Crystal; Case; Functional; Remark; Bader charge of B (mean over 2 atoms 1.9 Å from the defect's centre) [e]; Bader charge of N (mean over 2 atoms 2.1 Å from the defect's centre) [e]; Bader charge of N (one atom 2.5 Å from the defect's centre) [e]; Bader charge of N (mean over 2 atoms 2.6 Å from the defect's centre) [e]; Bader charge of B (mean over 2 atoms 2.7 Å from the defect's centre) [e]; Bader charge of B (one atom 2.8 Å from the defect's centre) [e]
hexagonal boron nitride; Si_B-V_N associate, +2 charge state, lattice parameters fixed at experimental values; r2SCAN; the vacancy's electrons may be shared out unevenly; 1.83; -2.23; -2.26; -2.21; 2.23; 2.21